{"formula": "c-Si", "case": "complex of In at a substitutional site and Ga at a substitutional site, charge -1, spin 1/2, about C3v symmetry, nucleus: Si with 4 Si at 2.35 to 2.36 Å, 7.94 Å from the atom with the most spin, mean of 3 alike", "xc": "r2SCAN on HSE06 geometries", "site spin magnetisation (Voronoi-cell integration) [electrons]": 0.012}